First-principles data

tetragonal ScAuCu in P4/mmm, tetragonal by GGA-PBEsol => volume per atom 16.2 Å^3/atom
trigonal TiReSSe3 in P3m1, trigonal by rVV10 => volume per atom 21.1 Å^3/atom